Computed values

cleavage of the In–O bond by aqueous OH⁻ in the InF2(H2O)-OIn(OH)2(H2O) cluster model of In2O3, 3 additional explicit water molecules, 1 M etchant, hydrolysis | ωB97M-V/SMD//B3LYP-D4 (remark: this method missed its lab check; the metal has fewer neighbors than in many solids, so may react far more easily than its film; the metal may hold too few waters; ωB97M-V's barriers on metals are below measured ones; forms with a further bridge, which can be much lower, were left out) | Gibbs free energy barrier at 25 °C (largest rise from the reactants or any preceding minimum) 44.2 kJ/mol | log10 k (Eyring, per bond, k in s⁻¹, 25 °C, 1 M etchant) 5.1
amorphous oxide with a metal composition of In:Ga:Zn = 1:2:1, Ga atom (bonded to 4 O; to 5 O without the defect; 2.67 Å from the defect) at interstitial H (charge +1; as a hydroxyl; nearest metals Ga at 2.4 Å, Ga at 2.4 Å, Ga at 2.7 Å, Ga at 2.8 Å and Ga at 3.2 Å) | r²SCAN (remark: such values missed their lab check; a learned potential made the glass; includes a lasting rearrangement of the glass; the sign means little, as η is near 1) | ⁷¹Ga NMR quadrupolar coupling parameter C_Q -14.5 MHz | ηQ 0.90